crystal & system & theory & remark & effective energy of formation at 300 °C with respect to the bulk stoichiometric crystal [eV] \\
\hline
atomic Al adsorbed on the Al/Cu-terminated surface of (20-1)-oriented C2/m CuAl & ideal cut, cell with β = 125° & RPBE & not checked against measurements; another, rearranged cut of this plane is lower; this ideal face wouldn't be stable in equilibrium & -0.18 \\